LuScMn4C4 in F222 was studied in r²SCAN, where its volume per atom equals 10.8 Å^3/atom.